DFT results

formula; symmetry; system; theory; remark; surface energy γ [J m-2]
c-BP; -; (100) face; r2SCAN; may be polar; 2.43
Sc6In2N; Fm-3m; (100) surface; r2SCAN; -; 1.30
hexagonal Li4MgAu; P6/mmm; (10-11) face; r2SCAN; -; 0.61
Hf4Os5Al; P4/mmm; (103) surface; r2SCAN; -; 2.97
hexagonal SrAlSi; P-6m2; (10-11) face; PBEsol; -; 0.80
α-PbO2-type GeO2; Pbcn; (001) face; r2SCAN; -; 1.53
orthorhombic Mg2OS; Pmmn; (001) face; r2SCAN; -; 0.66
C14 Laves phase KNa2; -; (10-10) face; r2SCAN; -; 0.17
AgInSnS4; Imma; (103) surface; r2SCAN; -; 0.44
cubic NaSr7; Fm-3m; (100) face; r2SCAN; -; 0.35
rhombohedral LiVF3; R3c; (11-20) face; r²SCAN+U; -; 0.88
tetragonal ordered In0.5Al0.5Sb; P-4m2; (112) face; r2SCAN; -; 0.53